Calculated properties

At the r2SCAN+D4 level, the (110) surface of CuBi3O6 (P2/m) (12.6 Å film) shows an ionization energy of 5.37 eV.
According to PBEsol, Au at the Ni position (Au_Ni) (10-fold site) in orthorhombic CoNi3GeSi3 (#25) (1 in 12) has an energy of substitution of 1.66 eV.
At the HSE06+D3(BJ) level, triclinic Hf3Zr2S6Te4 (#1) shows an electronic density of states near the Fermi level (within about 0.4 eV) of 0.145 states/eV per atom.
According to r2SCAN, orthorhombic ZrSc7Si (#42) has an average distance from Zr to its 12 nearest neighbors of 3.133 angstrom.